Calculated properties

compound  case  functional  initial-state Bader charge of Ru (no core hole) [e]  final-state Bader charge of Ru, including the core-hole charge [e]
Ru(0001), with a quarter layer of O in hcp hollows (2×2)  surface Ru atom (bonded to O and 9 Ru, and to Cl of the adsorbate; 1.1 Å below the adsorbate-free surface's top heavy atom; one of 2 alike) beside intact adsorbed WCl5, coverage 0.99 per nm²  r2SCAN on r2SCAN+rVV10 geometries  0.33  0.01